Computed values

Ca₃Na₂O₉Ta₂ in R32 by r2SCAN → formation energy -3.0 eV/atom